First-principles data

monoclinic Fe2CoAs2P4 [P2_1/c], gap: HSE06, wavelength: 248, thickness: 500; r2SCAN with independent particles and HSE06's gap; spread of the onset of absorption between polarisations 0.06 eV; absorption coefficient at 248 nm 168.34 per μm; limiting solar efficiency of a film 500 nm thick 20.9 %; electronic permittivity by independent particles 17.89